DFT results

Calculations on w-GaN:Er with Er at 41.7% of cation sites (zero pressure, single Ga<sub>28</sub>Er<sub>20</sub>N<sub>48</sub> SQS realization, uniform (no nucleation or domain walls) switching through the layered hexagonal structure) with HSE06 on r2SCAN+rVV10 geometries (remark: not checked against measurements) yield a ferroelectric switching barrier of 190.6 meV per formula unit.

With LAK on r2SCAN geometries, we obtain for a Ga atom (bonded to 4 O at 1.80 to 1.91 Å) (the higher in coupling of 2 such) in InGaZnO<sub>4</sub> (amorphous, low density, 5.53 g/cm³) (pristine, quenched model 5) (remark: such values missed their lab check; a learned potential made the glass) a ⁷¹Ga NMR quadrupolar coupling parameter C_Q of 19.7 MHz.

Calculations on the etch step *ZrF4 + *O + HF(g) + H2O(g) → *ZrF4-F + *O-H + H2O(g) (HF splitting its H-F bond over ZrF4 and O, with H2O as the proton's relay) on fluorinated monoclinic ZrO2(-111), with 18.0 F per nm² (at a site with one Zr that starts bonded to O at 1.97, O at 1.99, O at 2.24, F at 2.02, F at 2.07, F at 2.16 and F at 2.36 Å, 1.33 nm² cell) with r2SCAN+rVV10 (remark: not checked against measurements; the surface is metastable, as it has a lower form) yield a ΔE<sub>rxn</sub> with reactants and products at infinite separation of 0.36 eV.

Calculations on Li single atom on pristine 1T-phase HfS<sub>2</sub> monolayer, free-standing (TS for passing through the sheet) with r2SCAN+rVV10 (remark: the spin state depends on the k-mesh) yield a Li magnetic moment (Hirshfeld) of 0.00 μ_B and a spin moment of the whole cell (N↑ − N↓) of 1 μ_B.

With DFT-PBEsol, we obtain for Gd-doped layered hexagonal AlN (8.33% of cation sites, layers held flat) (pinned to the wurtzite polymorph's (0001) surface mesh, biaxial in-plane strain of -3%, cation disorder from a single Al<sub>44</sub>Gd<sub>4</sub>N<sub>48</sub> SQS) (remark: the same calculation in HSE06 missed its lab check; 4f levels left out) a computed E<sub>gap</sub> (counting any defect levels) of 2.17 eV.

Calculations on the B-transfer step from adsorbed BOH to the Ru(0001) surface, BOH* → OH* + B* with RPBE//rev-vdW-DF2 yield a forward barrier E<sub>a</sub>,fwd, referenced to the adsorbed reactant of 2.09 eV.

Calculations on CHNH* dissociation into CH* and NH* on the N/Ti-terminated TiN(100) surface with optB88-vdW//rev-vdW-DF2 (remark: not checked against measurements) yield a ΔE<sub>rxn</sub> (species adsorbed separately) of 1.17 eV.

With harmonic transition-state theory on r2SCAN+rVV10//rev-vdW-DF2, we obtain for Si<sub>2</sub>H<sub>6</sub>* → SiH<sub>3</sub>SiH<sub>2</sub>* + H* on the Si-terminated tetragonal MoSi<sub>2</sub>(112) surface (remark: the same calculation in rev-vdW-DF2 missed its lab check on barriers) a 200 °C forward rate constant, log10(k/s⁻¹) of 8.2, a 300 °C forward rate constant, log10(k/s⁻¹) of 8.8, a 400 °C forward rate constant, log10(k/s⁻¹) of 9.3, a common logarithm of the rate constant of the back reaction in s⁻¹ per site, at 300 °C and unit coverages of -2.0 and a log10 of the reactive sticking probability at 300 °C of -3.3.

With rev-vdW-DF2 on r2SCAN+rVV10 geometries, we obtain for single Ag atom on freestanding 1T-PtS<sub>2</sub> monolayer with one S vacancy in the top S layer (remark: not checked against measurements) a crossing barrier from the upper face to the lower face, with the landed adatom as initial state of 2.78 eV and a through-sheet diffusion barrier from below, starting at the landing site of 2.00 eV.

With PBE0-D3(BJ)//ωB97M-V, we obtain for the gas-phase reaction SbI3 + NH3 → SbI2(NH2) + HI (remark: not checked against measurements; the saddle lies below the separated products; the barrier from the reactants' complex may be much higher) a ΔH^‡ at 298 K for one step, referenced to isolated reactants of 66.0 kJ/mol.

Calculations on the gas-phase reaction [Al(tBu)3]2 → 2 Al(tBu)3 with ωB97M(2)//PBE0-D3(BJ) (remark: the dimer is a loose pair) yield a ΔH<sub>diss</sub> at 298 K of 39.1 kJ/mol.

With transition-state theory on optB88-vdW//r2SCAN+rVV10 (no better than guessing on published processes), we obtain for the initial uptake of tetraisopropoxohafnium with no inhibitor on bare Cu(111) versus methylated amorphous SiO2 (a model of SiOCH), with 2.8 Si-CH3 and 1.4 OH per nm² (precursor at 10 Pa) (remark: r2SCAN+rVV10 missed its lab check on sticking probabilities; first steps on ideal surfaces, not a film's selectivity; one patch of a glass that a learned potential made; the limits are for a further step that takes 1 s or no time; the slab may have a lower form; this approach missed its lab check on selectivity; uptake on Cu(111) may be too high) a lower limit of the common logarithm of the Cu(111)-to-SiOCH uptake-rate ratio at 250 °C of -1.0, a lower limit of the common logarithm of the Cu(111)-to-SiOCH uptake-rate ratio at 350 °C of -2.1, an upper limit of log10(R_Cu(111)/R_SiOCH) for uptake at 250 °C of 0.0 and an upper limit of log10(R_Cu(111)/R_SiOCH) for uptake at 350 °C of -0.1.